Calculated properties

Q: What does HSE06-D3(BJ)//r²SCAN+rVV10 give for the reaction O-SiH3* + Me2NNH2 → O-SiH2(NHNMe2)* + H2 (co-reactant's ligand exchange; following O-H* + SiH3(NiPr2) → O-SiH3* + HNiPr2; the grafted Si is bonded to one O of the surface) on α-cristobalite SiO₂(101) slab with 4.9 single Si–OH groups per square nanometer of surface (in-plane supercell area of 1.63 nm²) (remark: not checked against measurements)?
A: The reactant adsorption energy (negative if bound) is -0.93 eV, the E_rxn (non-interacting reactants to non-interacting products) is -0.79 eV, the E(separated products) − E(separated reactants) at the best site found is -1.11 eV, the ΔE (separated reactants → adsorbed products, before desorption) is -0.91 eV and the desorption energy of the gas-phase product is 0.12 eV.